compound & case & method & remark & result \\
\hline
free pair of neutral sodium and silicon atoms & lowest-energy electronic solution found, vs. two non-interacting atoms & scalar-relativistic MP2 & not checked against measurements & interatomic potential energy U(r) at r = 0.1 Å 11450.7 eV; interatomic potential energy U(r) at r = 0.125 Å 8042.3 eV; interatomic potential energy U(r) at r = 0.15 Å 5943.5 eV; interatomic potential energy U(r) at r = 0.2 Å 3535.5 eV; interatomic potential energy U(r) at r = 0.25 Å 2234.7 eV; interatomic potential energy U(r) at r = 0.3 Å 1479.4 eV \\
free pair of neutral boron and sulfur atoms & lowest-energy electronic solution found, vs. two non-interacting atoms & scalar-relativistic Hartree-Fock & not checked against measurements & interatomic potential energy U(r) at r = 0.3 Å 886.5 eV; interatomic potential energy U(r) at r = 0.35 Å 618.9 eV; interatomic potential energy U(r) at r = 0.4 Å 441.6 eV; interatomic potential energy U(r) at r = 0.45 Å 322.6 eV; interatomic potential energy U(r) at r = 0.5 Å 241.3 eV; interatomic potential energy U(r) at r = 0.6 Å 145.0 eV \\